formula	space group	case	functional	remark	result
KAgCl3	R-3c	started as R-3c	GGA-PBEsol	-	index of refraction at 589 nm 0.813; extinction coefficient at 589 nm 0.903; index of refraction at 193 nm 1.794; extinction coefficient at 193 nm 0.398
MnPdP	P-62m	spins parallel	HSE	-	density of electronic states g(E) within roughly 0.2 eV on either side of the Fermi level 0.202 states/eV per atom; degree of spin polarisation around EF 57.25 %; largest atomic spin magnetic moment 3.986 μ_B
HfIr₆Ge₆	P6/mmm	-	r²SCAN	-	volume per atom 15.7 Å^3/atom
LiTiPb₂O₆	I4/m	-	GGA-PBEsol	-	density of electronic states g(E) within roughly 0.2 eV on either side of the Fermi level 0.318 states/eV per atom
ZrFePt₄	F4̄3m	-	GGA-PBEsol	-	formation energy per atom -0.39 eV atom⁻¹
NbPt₂S₃Se₃	Cm	-	rev-vdW-DF2	-	average distance from the Nb site to its 6 nearest neighbors 2.546 Å
K2SnI6	P21/c	-	r²SCAN	doubtful	mh* (harmonic average over directions) 2.364 m_0
ordered SrHf₀.₅Ti₀.₅O₃	P4/mmm	at p = 10 GPa	MACE-MPA-0 (machine-learned potential)	-	volume per atom 12.6 Å^3/atom